DFT results

compound, symmetry, case, theory, remark, result, observed
Al₂In₄As₃Sb₃, P3m1, "point defect Si_Sb (site 3 of 3), sublattice concentration 1/9", PBE+D3, doubtful: it includes the strain energy of another functional's geometry, substitution energy 1.05 eV, -
delta-gallium selenide, -, "2D sheet, 1 monolayer", PBE+D3(BJ), -, VBM depth below vacuum 5.83 eV, GaSe (phase not stated): ionisation energy 5.4 eV
MoSSe, P6₃mc, "2D sheet, 2L", PBE+D3(BJ), -, hole effective mass (harmonic mean over directions) 1.149 m_e, -
ordered In₀.₅Ga₀.₅P₀.₅As₀.₅, -, "thin (112̄0)-oriented layer, film thickness ~8 Å, plane indexed on the ordered lattice, N replacing the outermost As atoms", HSE06@PBE, -, EA 3.97 eV, -
SrFCl, P6₃/mmc, -, PBE+D3, -, calculated bandgap energy 5.61 eV, -
ordered In₀.₁₂₅Ga₀.₅Al₀.₃₇₅Sb₀.₇₅As₀.₂₅, Pm, "neutral point defect Va_Al (next to 2 As and 2 Sb), 32-atom simulation cell, with respect to the elemental phases", LDA, doubtful: it includes the strain energy of another functional's geometry, formation enthalpy 2.58 eV, -
tantalum nitride, -, "thin (112̄0)-oriented layer, ≈10-Å-thick layer", HSE06, doubtful: this k-mesh is coarse for a metal, electron work function 4.73 eV, -
CdMgZn2O4, Amm2, -, PBE0, -, calculated bandgap energy 2.90 eV, -
ordered CdS₀.₂₅Se₀.₇₅, Cm, "(010) facet, slab thickness = 6.5 Å", HSE06@PBE, -, EA 3.95 eV, -
TiRuSi, Pnma, "Al substituting for Si, 25% Al", PBEsol, "doubtful: the average over energy may be far from the value at the Fermi level itself, and can even change the other way", density of electronic states g(E) within roughly 0.4 eV on either side of the Fermi level 0.594 states/eV per atom, -
TaMo3N4, P-3m1, -, PBEsol, -, density of electronic states g(E) within roughly 0.2 eV on either side of the Fermi level 0.352 states/eV per atom; Voigt–Reuss–Hill shear modulus 231.0 GPa; Young's modulus (Voigt–Reuss–Hill average) 574.6 GPa; C11 638.8 GPa; C12 222.1 GPa; C13 216.0 GPa, -
PdTiSi₂, P2₁/m, "(010) facet, slab thickness = 5.3 Å", PBE, doubtful: it includes the strain energy of another functional's geometry, surface energy σ 1.43 J/m², -
Rh₂Ru₅, C2/m, -, r²SCAN+SOC, -, density of electronic states g(E) within roughly 0.2 eV on either side of the Fermi level 1.019 states/eV per atom, -
monoclinic zirconia, P2₁/c, "(010) facet, slab thickness = 7.9 Å", PBE0@PBE, -, VBM depth below vacuum 5.29 eV, -
WNbSi₄, Cmmm, "(010) facet, slab thickness = 16.1 Å", r²SCAN+rVV10, doubtful: it includes the strain energy of another functional's geometry, surface energy σ 2.44 J/m², -
ZnNiCaP₂, I4̄m2, "(100) facet, slab thickness = 3.9 Å", PBEsol, -, electron work function 4.42 eV, -
Mo2S3Se, P-3m1, "neutral S vacancy (site 3 of 3), 36-atom cell", PBE+D3(BJ), -, mean radial shift ⟨Δr⟩ of the defect's first neighbours (negative if inward) -0.004 Å; displacement d_max of the most displaced host atom 0.077 Å, -
Ge4TeS3, Pm-3m, -, PET-MAD-S 1.6 (machine-learned potential), -, Voigt–Reuss–Hill shear modulus 33.48 GPa; Young's modulus (Voigt–Reuss–Hill average) 84.63 GPa; ω_max(Γ) of the simulation cell 142.8 cm-1; VRH Poisson's ratio 0.264; longitudinal wave speed c_L in a polycrystal 4.626 km s⁻¹; S-wave velocity of the polycrystalline material 2.620 km s⁻¹, -
BiSb3Se2Te4, Cm, "sheet, 2 layers", r²SCAN+D3(BJ), -, average electron effective mass 0.10 m_e, -
yttrium oxide, R3̄c, "(0001) facet, slab thickness = 7.5 Å", LDA, -, surface energy σ 1.74 J/m², "Y2O3 (cubic, Ia-3): mean surface energy 1.66 J/m² (surface enthalpy)"
ordered Ge₀.₄Si₀.₆, C2/m, "(001) facet, 5.3 Å slab, dangling bonds saturated with H", LDA, -, EA 3.29 eV, -
Ge₂BiSb₃Te₈, Pm, "2D sheet, 1 monolayer", r2SCAN, -, calculated minimum direct energy gap 0.686 eV, -
NiCoWFe, Cmme, -, PBE, -, density of electronic states g(E) within roughly 0.4 eV on either side of the Fermi level 0.826 states/eV per atom; electron spin polarization in an energy window around E_F -22.33 %; highest spin moment of any atom 1.721 Bohr magnetons, -
ordered Zr₀.₅Ti₀.₅Si, Pmn2₁, "(100) facet, slab thickness = 7.5 Å", r2SCAN, doubtful: it includes the strain energy of another functional's geometry, surface energy σ 1.90 J/m², -